compound; symmetry; system; theory; result
VMoMnFeAl; R3m; neutral Mn vacancy, supercell size: 35 atoms; DFT (LDA); density of states within about 0.4 eV of the Fermi energy 0.738 states/eV per atom
beta-zirconium monosilicide; -; Zn substituting for Si, on 1 of 12 sublattice sites; hybrid DFT (HSE06); substitution energy 0.95 eV